First-principles data

According to G₀W₀@r2SCAN, GaAsH2Cl2 [Imm2] (start: r²SCAN) has a minimum direct band gap Eg (G0W0 on r2SCAN) of 5.01 eV and a lowest direct bandgap relative to the fundamental bandgap (one-shot GW from r2SCAN) of 0.06 eV. At the r2SCAN+rVV10 level, Nb4NiP [I422] shows a density of 8.24 g/cm³, an atomisation energy per atom of 6.53 eV per atom and a DOS at EF of 0.608 per eV per atom.